First-principles data

(10-15)[1-210] symmetric tilt boundary in hexagonal close-packed Ru, pulled along its normal at 0 K with the lateral lattice held, 60-site bicrystal 2.7 Å across at its narrowest with boundaries 12 Å apart by RPBE (remark: not checked against measurements) => fractional change in ideal strength under tension relative to the perfect lattice pulled identically in its smallest cell -34.0 %
molybdenum on the nitrogen site in freestanding monolayer h-BN by HSE06 (remark: the conduction band edge is a weakly bound state; such values missed their lab check) => donor ionization energy (0/+1) 4.72 eV, transition level ε(-1/0) measured down from the CBM 1.24 eV
non-crystalline In–Ga–Zn oxide with [In]:[Ga]:[Zn] = 3:2:1, O atom (bonded to 2 In and 2 Ga; 2.72 Å from the defect) at an O vacancy (charge 0; the missing O was bonded to 1 In, 1 Ga and 2 Zn; nearest metals In at 1.7 Å, Zn at 1.9 Å, Zn at 2.2 Å, Ga at 2.6 Å and In at 3.6 Å) by r²SCAN (remark: not checked against measurements; a learned potential made the glass; includes a lasting rearrangement of the glass; with the core hole its sign may differ) => initial-state O 1s core-level binding energy shift relative to the O average in the defect-free film 0.35 eV, ΔEB(O 1s, initial state) with respect to the same site in the defect-free cell 0.11 eV
TiSi2 [Cmcm], Fe migration by the vacancy mechanism, on Ti's site, paired with a vacancy of Ti, axes a < c < b by PBEsol on r2SCAN geometries => local magnetic moment on Fe in the transition state 0 μ_B
clean (100) facet of MgO, ordered monolayer of the phosphonic acid C4H11O3P (R-PO(OH)2 → RPO3H* + H*, R = butyl, H* on a surface anion), surface density 3.79 molecules per nm², 1 in each cell by rev-vdW-DF2 (remark: this kind of calculation missed its lab check; such tilts were far too large) => θ_tilt of the chains (vs surface normal) 60 °
amorphous In-Ga oxide (In:Ga = 1:2), In atom (with a share of the trapped electrons; neighbours O at 2.12, 2.15, 2.22 and 2.25 Å; nearest metal Ga at 2.64 Å; 3.7 Å from the defect) at interstitial H (charge -1; as a hydroxyl; nearest metals Ga at 2.4 Å, Ga at 2.5 Å, Ga at 2.8 Å, In at 2.9 Å and In at 3.2 Å) by LAK on r2SCAN geometries (remark: such values missed their lab check, which had only other elements; a learned potential made the glass; metals trap two of the electrons, and in HSE06 such forms are almost never as stable as charge +1; includes a lasting rearrangement of the glass) => nuclear quadrupole interaction constant C_Q(¹¹⁵In) -264 MHz, asymmetry parameter η of the electric field gradient tensor 0.14
bare Cu(111) slab, surface Cu atom (bonded to 9 Cu, and to Si of the adsorbate; level with the adsorbate-free surface's top heavy atom; one of 2 alike) beside the adsorbed product of the step SiH3(NiPr2) → SiH3* + NiPr2*, 1.14 nm⁻² coverage by RPBE ΔSCF on r2SCAN+rVV10 geometries (remark: its lab check passed, but had no case like this; the product may have lower forms) => EB(Cu 2p3/2) (EF = 0, calibrated to one experimental line) 932.87 eV, Cu 2p3/2 BE shift from the substrate signal 0.06 eV
amorphous InGaZnO₄ with a surface OH density of 6.9 nm⁻², band of the O-H stretch of OH bonded to Ga and In (one mode per cell) at the reacting site after the step O-SiH2(NEt2)* + H2O → O-SiH2(OH)* + HNEt2 (earlier: SiH2(NEt2)2 binds at O-H and loses NEt2 as HNEt2), 1.2 nm² supercell by r2SCAN+rVV10 (remark: one small patch, and a learned potential made the glass; the product may have lower forms) => bond length averaged over the stretching bonds 0.962 angstrom, Cartesian IFC between the bonded atoms in the bond direction 49.9 eV/Å²
bcc Fe, point defect Ni_Fe by RPBE (remark: this method missed its lab check) => defect relaxation volume 3.7 Å3, formation energy sensitivity to equibiaxial tensile strain in the (110) plane, ∂E_form/∂ε -45 meV/%, ∂E_form/∂ε for [100] uniaxial loading with free lateral relaxation, tensile strain positive -12 meV/%
Mo(CH₂CHCHCH₂)(CH₂CHCCH₂) on O-precovered Mo(110) (8.0 O/nm²), 1.12 nm² surface supercell by r2SCAN+rVV10//rev-vdW-DF2 (remark: the same calculation in rev-vdW-DF2 missed its lab check on clean surfaces; the layer rearranges into a higher form than its reference, and a lower one may exist; it binds differently on the clean surface) => adsorption energy relative to that on the clean surface (positive = destabilized) 2.27 eV
otherwise H-terminated Ge(001)-2×1, band of the symmetric Ge-H stretch of GeH3 bonded to Ge (2 modes per cell) at the reacting site after the step Ge2H6(g) → GeH3* + GeH3* (at the two atoms of one dimer (bare Ge and bare Ge)), 2.6 nm² supercell by r2SCAN+rVV10 (remark: not checked against measurements; the product may have lower forms) => IR intensity per cell from the dynamic dipole normal to the surface 60 km/mol
α-Al₂O₃(0001) (hydroxylated, bridging OH: 15.3 nm⁻²), band of the bend of OH bonded to two Al and Ti (mixed with the bend of OH bonded to two Al; the highest in wavenumber of 4 such; one mode per cell) at the reacting site after the step O-SiMe3* + TiCl4 → O-TiCl3* + SiMe3Cl (earlier: SiMe3(NMe2) binds at O-H and loses NMe2 as HNMe2), 1.4 nm² supercell by r2SCAN+rVV10 (remark: the product may have lower forms) => proportion of the band due to the named motion 64 %
initially clean ZrN(100) after adsorption of 9.5 Cl atoms per nm², surface unit cell of 0.84 nm² by rev-vdW-DF2//r2SCAN+rVV10 => surface work function 6.04 eV, change in surface work function compared with the surface before modification 3.32 eV
amorphous In-Ga-O with In:Ga = 3:1, O atom (bonded to 1 In and 2 Ga; 3.76 Å from the defect) at interstitial H (charge -1; as a hydroxyl; nearest metals In at 2.5 Å, Ga at 2.7 Å, In at 2.8 Å, In at 2.8 Å and In at 3.1 Å) by HSE06 on r2SCAN geometries (remark: such values missed their lab check; a learned potential made the glass; metals trap two of the electrons, and in HSE06 such forms are almost never as stable as charge +1) => ¹⁷O quadrupole coupling constant (C_Q) 4.84 MHz
Se_Si near the SiO₂/Si(001) interface, at a depth of 3.7 Å in the Si from interface 1 by HSE06 (remark: one site in one model; shallow levels aren't counted) => thermodynamically stable charge state with the Fermi level at the Si valence band maximum 2 e, most stable charge state for a Fermi level at the Si conduction-band edge 0.00 e
β-Si3N4(0001) with 6.0 NH2 and 6.0 NH per nm², band of the symmetric N-H stretch of weakly hydrogen-bonded NH2 bonded to Si (one mode per cell) at the reacting site after the step N-HfCl3* + N2H4 → N-HfCl2(NHNH2)* + HCl (earlier: HfCl4 binds at N-H and loses Cl as HCl), 1.5 nm² cell by rev-vdW-DF2 (remark: such values missed their lab check in r2SCAN+rVV10; the product may have lower forms) => harmonic vibrational wavenumber ν̃ 3412 cm-1
hydroxylated (101) face of α-cristobalite (SiO₂) bearing 4.9 Q³ silanols per nm², etch step (*CH2)SiF3 + HF(g) + NH3(g) → *CH3 + NH3(g) + SiF4(g) (HF breaking the last Si-C back bond, with NH3 as the proton's relay), 1.63 nm² supercell by RPBE//r2SCAN+rVV10 (remark: r2SCAN+rVV10 missed its lab check on barriers; a barrierless path may exist; a higher saddle may lie on the way; the saddle covers only a later part of the step; the saddle covers only part of the step) => reverse activation barrier with respect to the adsorbed final state 1.72 eV
OH on fluorinated m-ZrO₂(001) (7.5 bridging F/nm²), non-dissociative adsorption, θ = 0.93 nm⁻² by r2SCAN+rVV10 => shortest adsorbate–surface O–Zr distance 2.15 angstrom, largest O-H bond length change upon adsorption -0.005 angstrom
hydroxylated bixbyite In₂O₃(111) surface with 3.4 bridging OH groups per nm², surface In atom (bonded to 5 O, and to Cl of the adsorbate; 1.3 Å below the adsorbate-free surface's top heavy atom) beside reacted HfCl4 (split into Cl3Hf (on In and O) and Cl (on In)), 0.56 nm⁻² coverage by r2SCAN ΔSCF on r2SCAN+rVV10 geometries (remark: its lab check passed, but had no case like this; other products may be lower) => In 3d5/2 BE shift from the substrate signal 0.48 eV, In 3d5/2 core-level shift excluding final-state screening, relative to the same line of the substrate 0.48 eV, final-state (screening) contribution to the In 3d5/2 binding energy shift from the substrate line 0.00 eV
the reaction O2* → 2 O* on Ir(211) precovered with 1.6 hfac per nm², 1.82 nm² cell, hfac: hexafluoroacetylacetonate by r2SCAN+rVV10//rev-vdW-DF2 (remark: the same calculation in rev-vdW-DF2 missed its lab check on clean surfaces' barriers) => activation barrier relative to the adsorbed reactant 0.03 eV, transition-state energy relative to the separately adsorbed products 2.13 eV
gaseous SnFI2, name: fluorodiiodotin by G0W0@ωB97X-D3(BJ)//ωB97X-D3(BJ) (remark: not checked against measurements) => binding energy of the occupied level numbered 13 from the HOMO, degenerate sets counted once 21.5 eV, binding energy of the occupied level numbered 14 from the HOMO, degenerate sets counted once 21.9 eV, binding energy of the occupied level numbered 15 from the HOMO, degenerate sets counted once 35.0 eV
non-crystalline In–Ga–Zn oxide with [In]:[Ga]:[Zn] = 2:1:1, Zn atom (bonded to 4 O; 3.38 Å from the defect) at an O vacancy holding one H (charge +1; as H on metal; the missing O was bonded to 1 In and 2 Ga; nearest metals Ga at 1.7 Å, Ga at 2.2 Å, In at 2.3 Å, In at 3.0 Å and Zn at 3.4 Å) by r²SCAN (remark: such values missed their lab check; a learned potential made the glass) => QCC C_Q for Zn-67 22.8 MHz, asymmetry parameter η of the electric field gradient tensor 0.88
OsAl [Pm-3m, #221], vanadium diffusion via vacancies, substitutional on the Al site, paired with V_Al by r²SCAN (remark: this method missed its lab check; a lower, disordered structure isn't counted) => activation energy for diffusion with a frozen-in vacancy concentration 4.92 eV
GaN [P6₃mc, #186], N PKA, wurtzite phase, primary knock-on atom with 4 Ga nearest neighbors, 192-atom simulation cell, T = 0 K, initial velocity ~3° from antiparallel to the vector to one of them, 68° from the vector to a nearest neighbor and 107° from the c-axis, aimed 1.4 Å wide of the N atom 4.3 Å ahead, one 17.2 eV recoil event by r2SCAN molecular dynamics => potential energy increase ΔU with respect to the ideal lattice after 26.07 fs 12.94 eV, potential energy increase ΔU with respect to the ideal lattice after 39.26 fs 12.44 eV, potential energy increase ΔU with respect to the ideal lattice after 58.87 fs 13.52 eV, potential energy increase ΔU with respect to the ideal lattice after 86.38 fs 13.79 eV, potential energy increase ΔU with respect to the ideal lattice after 132.28 fs 13.24 eV, potential energy increase ΔU with respect to the ideal lattice after 196.45 fs 12.94 eV
fluorinated monoclinic HfO2(-111), with 18.3 F per nm², surface O atom (bonded to 2 Hf; 3.5 Å below the adsorbate-free surface's top heavy atom) beside intact adsorbed Si(OEt)4, coverage 0.76 per nm² by r2SCAN on r2SCAN+rVV10 geometries (remark: the surface is metastable, as it has a lower form; a bond of the surface opens) => Bader effective charge of oxygen in the ground state -1.20 e, O Bader charge (core-hole state, incl. hole charge) -0.73 e
4H-SiC [P6₃mc, #186], B_Si–Mg_Si complex, 4H polytype, charge -1, C1 symmetry, local vibrational mode: the 2nd highest of 3, in a phonon gap by RPBE at r2SCAN's lattice (remark: its lab check passed, but had no case like this; the ground state's spin is unsure) => ω_harm 690 cm-1
wurtzite AlN, Ge_Al–O_N complex, charge +1, spin 1/2, about Cs symmetry, nucleus: O with 3 Al at 1.83 to 1.84 Å, part of the defect, 2.48 Å from the atom with the most spin by r2SCAN on HSE06 geometries (remark: this charge is never the stable one; in a test radical the isotropic part was over 25% off the all-electron value) => Fermi contact hyperfine coupling a_iso of ¹⁷O -155 MHz, ¹⁷O dipolar hyperfine coupling T (A∥ = a_iso + 2T) -23.8 MHz
the reaction HCOOH* → HCOO* + H* on Rh(111) precovered with 1.3 (Cp) per nm², 1.57 nm² cell by rev-vdW-DF2 (remark: this method missed its lab check on clean surfaces' barriers; the clean surface's cell may differ in width) => transition-state energy relative to that on the clean surface, both referenced to the gas phase -0.11 eV
WC [P-6m2, #187], Sn diffusion via vacancies, substitutional on the W site, paired with V_W by optB86b-vdW on r2SCAN geometries (remark: not checked against measurements) => Eb(solute–vacancy), with Eb > 0 for attraction 0.85 eV
gaseous Co(CO)2(NO)(NH3), name: amminedicarbonyl(nitrosyl)cobalt by ωB97M-V//ωB97X-D3(BJ) (remark: spin-contaminated) => Co 3d contribution to the orbital occupied by the extra electron in the fragmented anion 87 %, Co 4s contribution to the orbital occupied by the extra electron in the fragmented anion 11 %, spatial extent (rms radius) of the excess-electron orbital in the fragmented anion 1.0 angstrom
the aqueous conversion of [CuBr2(H2O)3] (square pyramidal, doublet) to [CuBr2(H2O)2] (square planar, doublet), balanced by liquid water by LC-ωPBE-D3(BJ)/SMD//B3LYP-D4 with no outer waters (remark: not checked against measurements) => standard-state Gibbs free energy change (25 °C) -3.6 kJ mol⁻¹
intermediate minimum along the reaction coordinate for Sc–O scission by HF in the water-solvated Sc₂O₃ model cluster ScF₂(H₂O)-OSc(OH)₂(H₂O), 3 further explicit waters, etchant at 1 mol/L, a path on which the metal first binds the new group; at this point: with the bond whole and a new group other than water on the metal by ωB97M-V/SMD//B3LYP-D4 => Wiberg bond index of the Sc–O bond to the leaving group 0.40